the gas-phase reaction Mo2F10 → 2 MoF5 was studied in CCSD(T)//PBE0-D3(BJ) (remark: not checked against measurements; a ground state's spin is unsure), where its heat of dissociation at 298 K equals 134.3 kJ/mol.
the gas-phase dissociative electron attachment e⁻ + AsH2(NEt2) → AsH2⁻ + NEt2 was studied in B2GP-PLYP-D3(BJ)//ωB97X-D3(BJ) (remark: not checked against measurements), where its 0 K thermochemical threshold energy equals 1.10 eV.
a free-standing (112) film of 6 cation layers cut from anatase (I41/amd) TiO2 (with 1 HCl taken up on each face per 29 Å² cell) was studied in r²SCAN+rVV10 (remark: not checked against measurements; these methods wrongly put other TiO2 phases below rutile), where its ΔE vs. bulk rutile (P42/mnm) + free HCl at 0 K equals 132.7 meV per cation and its ΔE<sub>bulk</sub> of the parent crystal vs. rutile (P42/mnm) equals -4.3 meV per cation.
Within r²SCAN, an O atom (bonded to 1 In, 1 Ga and 1 Zn; 2.64 Å from the defect) at an O vacancy holding one H (charge -1; as H on metal; the missing O was bonded to 2 In, 1 Ga and 1 Zn; nearest metals Zn at 1.8 Å, Ga at 1.9 Å, In at 2.0 Å, In at 2.6 Å and In at 3.8 Å) in low-density amorphous structure of InGaZnO<sub>4</sub> at 5.24 grams per cubic centimetre (remark: not checked against measurements; a learned potential made the glass; it may ionize in a larger cell; metals trap two of the electrons, and in HSE06 such forms are almost never as stable as charge +1; without the cell's charged background, about 0.2 eV higher per unit of positive charge; with the core hole its sign may differ) is found to have an initial-state oxygen 1s core-electron binding energy minus its mean value in the film without defects of -0.21 eV and an initial-state contribution to the O 1s binding energy shift, referenced to the same atom with no defect present of -0.34 eV.
an extra Ru atom in amorphous La2O3 (charge +4, Fermi level at mid-gap, mean over cells' lowest sites) was studied in r²SCAN+rVV10 on r²SCAN geometries (remark: not checked against measurements; a learned potential made the glass; the glass settled further in some cells), where its solution energy relative to bulk Ru equals 1.99 eV and its insertion energy relative to an isolated Ru atom equals -4.68 eV.
The band of the Si-H stretch of SiH2 bonded to C and Si (2 modes per cell) at the reacting site after the step SiH3CH3(g) → SiH2CH3* + H* (at two bonded surface atoms (bare Si and bare Si)) on otherwise H-passivated (110) surface of Si (1.3 nm² surface cell) was studied in r²SCAN+rVV10 (remark: the product may have lower forms), where its d<sub>avg</sub> of the bonds involved in the stretching mode equals 1.486 Å and its Cartesian interatomic force constant along the bond equals 16.4 eV/Å².
Within r²SCAN, the fcc Cu(001) / Al-terminated CsCl-type RuAl(001) junction (stacking from bottom to top, 13:10 coincidence cell, strain ≤ 1.7%, close-packed rows rotated by 15° from one crystal to the next) (remark: an idealized interface) is found to have a d<sub>int</sub> between the lower Cu and the upper RuAl of 1.85 Å, a d<sub>min</sub>(Cu–Al) across the lower Cu/upper RuAl interface of 2.40 Å and a d<sub>min</sub>(Cu–Ru) across the lower Cu/upper RuAl interface of 2.98 Å.
gaseous NiF (name: nickel monofluoride) was studied in ωB97X-D3(BJ), where its Ni–F separation equals 1.778 Å.
Within r²SCAN, V_O near the a-Al<sub>2</sub>O<sub>3</sub>/a-InGaZnO<sub>4</sub> interface (2.4 Å into the amorphous InGaZnO4 from interface 1, total charge 0, reaction: the O vacancy + H2 → 2 H on its cations) (remark: one path at one site in one model; the H2 is bound to the site; may include a change elsewhere in the stack; the start is hardly a minimum; the reactants have a lower arrangement; not checked against measurements) is found to have an activation energy of the forward reaction of 0.00 eV and a reaction energy of -1.50 eV.
Ni<sub>3</sub>Sn (P6<sub>3</sub>/mmc) was studied in TASK (remark: not checked against measurements), where its ballistic conductance per unit area across the (0001) plane equals 0.847 ×10¹⁵ S/m², its ballistic conductance per unit area across the (10-10) plane equals 0.447 ×10¹⁵ S/m², its ballistic conductance per unit area across the (11-20) plane equals 0.467 ×10¹⁵ S/m², its ballistic conductance per unit area across the (10-11) plane equals 0.683 ×10¹⁵ S/m² and its direction-averaged specific Sharvin conductance equals 0.599 ×10¹⁵ S/m².
Within harmonic transition-state theory on r²SCAN+rVV10//rev-vdW-DF2, the reaction Ru(cod)(CO)3* + O* → Ru(CO)3* + cyclo[CH(O)CH2CH2CHCHCH2CH2CH]* on Ru(0001) (cod: 1,5-cyclooctadiene) (remark: the same calculation in rev-vdW-DF2 missed its lab check on barriers; a ligand is bound by another atom than usual; the barrier may be too low, as DFT didn't follow the whole path; a much lower path may exist; only an estimate, as no saddle converged) is found to have a 200 °C forward rate constant per site at unit coverages, log10(k/s⁻¹) of -27.7, a 300 °C forward rate constant per site at unit coverages, log10(k/s⁻¹) of -20.4 and a 400 °C forward rate constant per site at unit coverages, log10(k/s⁻¹) of -15.3.
Within RPBE//rev-vdW-DF2, the reaction Ta(NH)Br3* → TaBr3* + NH* on N-terminated ε-TaN(10-11) (remark: this method puts whole depositions too far uphill) is found to have a reaction energy relative to isolated adsorbed species, without coadsorbate interactions of -0.19 eV.
The reaction H* + H* → H2(g) (recombinative desorption) at an atom of a step's edge and a top atom bonded to it (Si-H and C-H) on hydrogen-terminated 4H-SiC (000-1) with bilayer-height steps (2.62 nm² supercell) was studied in r²SCAN+rVV10, where its d(H–H) at the TS (bond formed) equals 0.93 Å, its d(Si–H) at the TS (bond cleaved) equals 1.77 Å, its d(C–H) at the TS (bond cleaved) equals 1.73 Å and its ν<sub>i</sub>(TS), lower bound equals 1024 cm-1.
Within RPBE, off-center N on the Si site in HfSi<sub>2</sub> (Cmcm) (4c silicon site, first neighbor another silicon atom 2.39 Å away) (remark: not checked against measurements) is found to have an E<sub>f</sub> − E<sub>f</sub>,min for N sites, Hf-rich limit bounded by zero native defect formation energy of 0.00 eV, an E<sub>f</sub> − E<sub>f</sub>,min for N sites, Si-rich limit bounded by zero native defect formation energy of 1.07 eV and an E<sub>f</sub> − E<sub>f</sub>,min for N sites at mid-range chemical potentials of 0.04 eV.
the gas-phase dissociative ionization e⁻ + GaH(OMe) → GaH⁺ + OCH3 + 2 e⁻ was studied in CCSD(T)//ωB97X-D3(BJ) (remark: not checked against measurements), where its 0 K thermochemical threshold energy equals 10.85 eV.
The reaction Si-O + NH3 → Si-NH2 + H-O of one molecule with one Si-O bond in borophosphosilicate glass with three B and two P to 14 Si (modelled as Si28B6P4O75) (at one 1.65 Å bond picked for a low product, with the attacked Si bonded to 4 O, and the leaving O to 1 P and 1 Si at an angle of 137° to the bond, with the molecule beside it, before it reacts) was studied in r²SCAN+rVV10 (remark: the glass is a bond-switching model), where its distance of the departing oxygen atom from the attacked silicon atom equals 1.71 Å, its distance of the molecule's nitrogen atom from the attacked silicon atom equals 1.98 Å, its r(N_mol···H_transferred) equals 1.03 Å and its distance between the leaving O and the transferred H equals 2.57 Å.
the gas-phase dissociative ionization e⁻ + ZnEt2(thf) → ZnEt(thf)⁺ + C2H5 + 2 e⁻ (thf: tetrahydrofuran) was studied in r²SCAN-D4//ωB97X-D3(BJ) (remark: not checked against measurements), where its 0 K thermochemical threshold energy equals 7.57 eV.
Within r²SCAN+rVV10//rev-vdW-DF2, the reaction Ti(NH2)CpCl* → Ti(NH2)(Cp)* + Cl* on N/Ti-terminated TiN(100) (remark: this method puts whole depositions too far uphill) is found to have a reaction energy relative to isolated adsorbed species, without coadsorbate interactions of 0.64 eV.
Within transition-state theory on rev-vdW-DF2//r²SCAN+rVV10, the reaction BuPO3H2 → O2P(OH)Bu* + H* (by O-H scission, opening one of the surface's Si-O bonds; BuPO3H2 = butylphosphonic acid) on methylated a-SiO<sub>2</sub> (SiOCH model) with 2.8 Si-CH<sub>3</sub> and 1.4 OH per nm² (1.45 nm² surface unit cell, gas-phase pressure of 10 Pa) (remark: this method missed its lab check on sticking probabilities; a lower path may exist; one patch of a glass that a learned potential made; the slab may have a lower form; with estimated vibrations) is found to have a log k (base 10, k in s⁻¹) for the surface reaction from the adsorbed state at 250 °C of -3.3.
V_O near the a-Al<sub>2</sub>O<sub>3</sub>/a-InGaZn<sub>4</sub>O<sub>7</sub> interface (0.2 Å into the amorphous InGaZn4O7 from interface 2, total charge +2, reaction: H in the O vacancy + H on a nearby anion → the vacancy + H2) was studied in HISS (remark: one path at one site in one model; not checked against measurements), where its activation energy of the forward reaction equals 0.91 eV, its energy of the transition state relative to the final state equals 0.94 eV and its reaction energy equals -0.03 eV.
gaseous GeFCl⁻ (doublet, anion of: chlorofluorogermylene) was studied in ωB97X-D3(BJ), where its Ge–F separation equals 1.830 Å, its Ge–Cl separation equals 2.336 Å and its Cl–Ge–F valence angle equals 96 °.
Within r²SCAN ΔSCF on r²SCAN+rVV10 geometries, a C atom (bonded to H, C and N; one of 2 alike) of intact adsorbed imidazole on Mo(110), with half a layer of O in threefold hollows (2×1) (coverage 0.89 per nm²) (remark: its lab check passed, but had no case like this; at best metastable, as a reacted form is lower) is found to have an E<sub>B</sub>(C 1s) (E<sub>F</sub> = 0, calibrated to one experimental line) of 285.61 eV.
Tetrakis(dimethylamido)hafnium adsorbed on a full inhibitor layer of butylphosphonic acid (bound by BuPO3H2 + OH* → PC4H10O3* + H2O; 4.5 per nm²), less one molecule per cell, on hydroxylated monoclinic ZrO2(-111), with 4.5 bridging OH per nm² (1.33 nm² cell, gas at 10 Pa) was studied in transition-state theory on ωB97M-V//r²SCAN+rVV10 (remark: not checked against measurements; the reference layer relaxed to a lower form; with estimated vibrations), where its log10(equilibrium coverage) of the molecularly adsorbed species at 250 °C, as a fraction of sites and with reactions neglected equals -7.3.
Within PBEsol + non-self-consistent spin-orbit coupling on rescaled r²SCAN geometries, a freestanding [100]-oriented nanowire, 0.46 nm in diameter, of WSi<sub>2</sub> (I4/mmm) (longitudinal transport at 300 K, one 4-atom W<sub>2</sub>Si<sub>2</sub> unit per period) (remark: not checked against measurements; the relaxation wasn't fully converged; functionals differ widely on its moments; run without spin, though it may be magnetic) is found to have a ballistic quantum conductance at ΔE<sub>F</sub> = -0.2 eV of 3.78 G₀, a ballistic quantum conductance at ΔE<sub>F</sub> = -0.1 eV of 3.71 G₀, a ballistic quantum conductance at ΔE<sub>F</sub> = +0.1 eV of 3.95 G₀ and a ballistic quantum conductance at ΔE<sub>F</sub> = +0.2 eV of 3.36 G₀.